Compound & Theory & ΔE vs. quartz [kJ/mol per T] \\
\hline
SiO2 with the ATS framework at 355 K and 1 bar & PBE-D3(BJ) & 10.2 \\